First-principles data

Within r2SCAN on HSE06 geometries, the Ge–Si complex (Ge$_{Si}$–Si$_{i}$) in diamond cubic Si in Fd$\bar{3}$m, No. 227 (charge +1, spin 1/2, about Cs symmetry, nucleus: Si with 4 Si at 2.35 to 2.38 Å, 3.06 Å from the atom with the most spin, mean of 2 alike) (remark: this charge is never the stable one) is found to have a spin density integrated over the atom's Voronoi cell of 0.020 electrons. Fe at an interstitial site (Fe$_{i}$) in 4H-SiC (4H polytype, charge -1, spin 1/2, about C1 symmetry, nucleus: Si with 4 C at 1.88 to 2.03 Å and 1 Fe at 2.19 Å, 2.19 Å from the atom with the most spin) was studied in DD-PBE0 on HSE06 geometries, where its spin density integrated over the atom's Voronoi cell equals 0.004 electrons. Within r2SCAN on HSE06 geometries, interstitial C in monoclinic HfO2 in P21/c (charge -1, spin 1/2, about C1 symmetry, nucleus: Hf with 7 O at 2.11 to 2.31 Å and 1 C at 2.17 Å, 2.17 Å from the atom with the most spin) (remark: this charge is never the stable one) is found to have a spin density integrated over the atom's Voronoi cell of 0.021 electrons. Within r2SCAN on HSE06 geometries, Si on N's site next to a vacancy of N in β-Si3N4 in P63/m (charge -3, spin 1/2, on the N site with 3 Si at a mean 1.74 Å and the N site with 3 Si at a mean 1.74 Å, about C1 symmetry, nucleus: Si with 3 N at 1.74 to 1.79 Å and 1 Si at 2.20 Å, 4.74 Å from the atom with the most spin) is found to have a spin density integrated over the atom's Voronoi cell of 0.049 electrons.